Computed values

triclinic Ge2SSe3 [P-1] was studied in r²SCAN+rVV10, where its lowest optical phonon frequency at Γ (imaginary shown as negative) equals 82.18 cm⁻¹.
Within HSE, wurtz-stannite Cu2CdSiS4 (at 10 GPa) is found to have a calculated bandgap energy of 2.72 eV. In the lab, Cu2CdSiS4 (wurtz-stannite, Pmn21) at ambient pressure shows a band gap of 2.45 eV (300 K, indirect).
Within PET-OMat-S (machine-learned potential), orthorhombic NbCu2 [Immm] (remark: doubtful: it relaxed to a cell whose proportions differ from the given one's by over 8%; without LO-TO splitting) is found to have a maximum zone-center phonon frequency (no LO-TO splitting) of 227 cm⁻¹.
Within GGA-PBEsol, Hf2MoSiC4 [P3m1] (+1.5% uniaxial strain along [1-100]) (remark: doubtful: the cells may differ in a second way, such as a distortion that only some of them made, so their differences needn't come from the stated change) is found to have an E_strained − E_unstrained of 1.403 meV atom⁻¹.